Compound; Symmetry; Theory; Theoretical HISS band gap [eV]; Offset of the lowest direct gap above the band gap calculated with HISS [eV]; measured
wurtzite ZnO; -; HISS; 3.44; 0.00; band gap = 3.35 eV (300 K)
KCaBr3; #63; HISS; 6.25; 0.00; -